(101) V<sub>5</sub>Si<sub>3</sub> surface (space group I4/mcm, No. 140), 6.3 Å slab by HSEsol (remark: doubtful: it includes the strain energy of another functional's geometry) → surface energy 2.74 J/m^2
(11-20) Ti<sub>4</sub>SiC<sub>2</sub>S surface (space group P-6m2, No. 187), 7.7 Å slab by HSEsol (remark: doubtful: it includes the strain energy of another functional's geometry) → surface energy 2.60 J/m^2
(100) ZrRuPdGa surface (space group I-4m2, No. 119), 4.2 Å slab by PET-OMat-S (machine-learned potential) → surface energy 1.47 J/m^2
VIr3In2 (space group P4/mmm), (110) surface, 6.2 Å film by DFT-PBEsol → surface energy 1.94 J/m^2
(110) Ti<sub>2</sub>CoCu surface (space group Fm-3m, No. 225), 4.2 Å slab by DFT-PBEsol → surface energy 1.80 J/m^2
(110) CoNi<sub>5</sub> surface (space group P4/mmm, No. 123), 3.5 Å slab by DFT-HSE06 (remark: doubtful: it includes the strain energy of another functional's geometry) → surface energy 1.58 J/m^2
(101) CuAlSe<sub>2</sub> surface (space group P4<sub>2</sub>/m, No. 84), 12.5 Å slab by DFT-PBEsol → surface energy 0.40 J/m^2
(10-10) Ti<sub>3</sub>MoAl<sub>2</sub> surface (space group P-3m1, No. 164), 11.6 Å slab by DFT-PBEsol → surface energy 2.44 J/m^2
Ag4In5 (space group C2/m), (100) surface, 15.0 Å film by DFT-r2SCAN → surface energy 0.61 J/m^2
(11-20) Pb<sub>4</sub>SnSSe<sub>4</sub> surface (space group R3m, No. 160), 6.4 Å slab by revTPSS (remark: doubtful: it includes the strain energy of another functional's geometry) → surface energy 0.45 J/m^2
(10-10) wurtzite BP surface, 8.3 Å slab by DFT-r2SCAN → surface energy 1.59 J/m^2
(001) LaZr<sub>2</sub>Sn surface (space group Cmcm, No. 63), 8.8 Å slab by DFT-PBEsol → surface energy 1.42 J/m^2
KGeTe3 (space group P-1), (001) surface, 19.6 Å film by DFT-HSE06 → surface energy 0.27 J/m^2
(11-20) KScO<sub>2</sub> surface (space group P6<sub>3</sub>/mmc, No. 194), 4.8 Å slab by DFT-r2SCAN → surface energy 1.26 J/m^2
La2PtPd (space group R-3m), (11-20) surface, 6.3 Å film by DFT-r2SCAN → surface energy 1.07 J/m^2
Hf2NbGa (space group P4/mmm), (110) surface, 12.1 Å film by HISS (remark: doubtful: it includes the strain energy of another functional's geometry) → surface energy 2.06 J/m^2